r2SCAN with HSE06 band edges run on MgSiP2 (space group Pna21), P self-interstitial (P_i) (remark: further charges may be stable) finished: unpaired electrons (charge +3) = 0.00, unpaired electrons (charge +2) = 1, unpaired electrons (charge +1) = 0.00, unpaired electrons (charge 0) = 1, unpaired electrons (charge -1) = 0.00
r2SCAN with HSE06 band edges run on AgGeSiP3 (space group Cm), Ge on Si's site, in the growth that favours it most finished: formation energy with Fermi level in mid gap = 0.15 eV
HSE06 run on baddeleyite-type HfO2, O self-interstitial next to W replacing Hf (O_i–W_Hf) finished: transition level above valence band (0/-1) = 3.30 eV, transition level below conduction band (0/-1) = 2.39 eV
r²SCAN run on orthorhombic MnP, (101) face, P termination above P and 2 Mn finished: outer atoms move out from slab middle (P) = 0.04 Å
r²SCAN run on α-Ga2O3 (space group R-3c), neutral O vacancy, O-rich finished: defect formation energy = 5.25 eV
r²SCAN run on InAlN2 (indium aluminum nitride) (space group Pna21), self-localized electron (remark: no self-trapped carrier was found) finished: trapping energy = 0.00 eV
r2SCAN with HSE06 band edges run on BaSi7N10 (space group Pc), Al replacing Si (Al_Si), site 2a at 0.11 0.38 0.36 (remark: further charges may be stable) finished: transition level above valence band (0/-1) = 1.25 eV, transition level below conduction band (0/-1) = 4.02 eV
r2SCAN+rVV10 run on KNH2 (space group P21/m), (001) surface, ending in 2 H over N finished: outer atoms move out from slab middle (H) = 0.01 Å
HSE06 run on LaPS (space group Pnma), (100) face, P termination above LaS, from the bulk band edges finished: ionization potential = 4.24 eV
HSE06 run on CdS0.114Te0.886 (space group F-43m), disordered solid solution finished: calculated band gap with spin-orbit coupling = 1.28 eV, calculated gap bowing = 1.14 eV, bowing with spin-orbit coupling = 1.20 eV
r2SCAN+rVV10 run on Ba6Pt2As (barium platinum arsenide) (space group C2/m) finished: net moment = 0.05 μB per atom
HSE06 run on BaAg2O2 (barium silver oxide) (space group I41/amd), Ag vacancy (Vac_Ag) finished: transition level above valence band (+1/0) = 0.24 eV, transition level below conduction band (+1/0) = 2.82 eV, transition level above valence band (0/-1) = 0.40 eV, transition level below conduction band (0/-1) = 2.66 eV
r²SCAN run on Gd5Y3O12 (gadolinium yttrium oxide) (space group I212121), (111) face, 3 O termination above 3 O and 3 O, from the bulk band edges finished: ionization potential = 5.89 eV
r²SCAN run on NaMn(CN)3 (space group R-3), (01-12) face, N termination above NaC finished: tensile surface stress averaged over directions = 0.5 N/m
r²SCAN run on CuPt-ordered InGaP2, (11-20) face, InGaP2 termination above InGaP2 finished: surface energy = 0.71 J/m²
r²SCAN run on tetragonal SrTiO3, neutral Sr vacancy (Vac_Sr), Sr-rich finished: defect formation energy = 9.41 eV
r²SCAN run on Cu2HgSiSe2S2 (space group C2), (110) surface, ending in half a plane of Hg over Se and, on the other side, ending in half a plane of Hg over S finished: mean surface energy = 0.40 J/m², mean tensile surface stress averaged over directions = -0.3 N/m
r²SCAN run on 4H-SiC (space group P63mc), vanadium replacing Si next to a Si-on-C antisite defect finished: binding energy (positive if they attract) (Si_C(+1) + V_Si(+1) → Si_C–V_Si(+2)) = 0.90 eV, binding energy (positive if they attract) (Si_C(0) + V_Si(+1) → Si_C–V_Si(+1)) = 1.01 eV, binding energy (positive if they attract) (Si_C(0) + V_Si(0) → Si_C–V_Si(0)) = 0.81 eV, binding energy (positive if they attract) (Si_C(0) + V_Si(-1) → Si_C–V_Si(-1)) = 0.66 eV
r²SCAN run on Ca-Ni compound CaNi3 (space group R-3m), (10-11) face, Ca termination above Ni finished: work function = 2.70 eV
r²SCAN run on LiNbO3-type MgSnO3 finished: calculated least direct gap with spin-orbit coupling = 3.30 eV
r²SCAN run on MnP-type WP (space group Pnma), (001) face, P termination above W finished: work function = 4.87 eV
r2SCAN with HSE06 band edges run on Bi10Mo3O24 (bismuth molybdenum oxide) (space group C2), Mo vacancy (Vac_Mo), site 4c at 0.13 0.96 0.93 (remark: further charges may be stable; From another starting structure this defect rearranged the whole cell, so a lower form exists, its energies are upper limits, and its levels may be wrong) finished: transition level above valence band (-3/-6) = 2.09 eV, transition level below conduction band (-3/-6) = 1.72 eV
r²SCAN run on AgCu2SbS4 (space group I-42m), (101) face, a half-occupied layer of Ag termination above S finished: outer atoms move out from slab middle (Ag) = -0.95 Å
r2SCAN with HSE06 band edges run on Sn2O(SO4) (space group P-421c), N replacing O (N_O), site 8e at 0.17 0.19 0.65, in the growth that favours it most (remark: further charges may be stable) finished: formation energy with Fermi level in mid gap = 2.07 eV
RPA+ on r2SCAN's orbitals run on GaAs (gallium arsenide), Ge hopping between interstitial positions, neutral charge state finished: migration barrier (in all three dimensions) = 0.83 eV
r2SCAN+rVV10 run on Fr4ReN3 (francium rhenium nitride) (space group C2/c) finished: nearest neighbours (Re–N) = 1.80 Å, nearest neighbours (Fr–N) = 3.04 Å
HSE06 run on kyanite (Al2SiO5), Al-on-Si antisite defect (Al_Si), site 2i at 0.31 0.29 0.67 (remark: further charges may be stable) finished: transition level above valence band (0/-1) = 1.03 eV, transition level below conduction band (0/-1) = 6.69 eV
r²SCAN run on K(H2SO4)(HSO4) (space group P21/c), (010) face, 2 O termination above a half-occupied layer of K and S, from the bulk band edges finished: ionization potential = 7.57 eV
r²SCAN run on fluorite CaF2, fluorine divacancy (Vac_F–Vac_F) finished: lowest energy found relative to the nearest pair (charge +2, 3.85 Å apart) = -0.33 eV, lowest energy found relative to the nearest pair (charge +2, 4.71 Å apart) = -0.44 eV
r²SCAN run on samsonite (Ag4MnSb2S6), (001) face, S termination above Sb finished: calculated gap at face = 1.44 eV
HSE06 run on Mg4CdTe5 (space group P3m1), (10-10) surface, ending in Mg5Te5 over Mg3Cd2Te5, from the bulk band edges finished: electron affinity = 3.54 eV
r2SCAN+rVV10 with HSE06 band edges run on Ga2TeS2 (space group I41md), H interstitial (H_i), in the growth that favours it most finished: formation energy with Fermi level at valence band top (charge +1) = 0.28 eV, formation energy with Fermi level at valence band top (charge -1) = 3.91 eV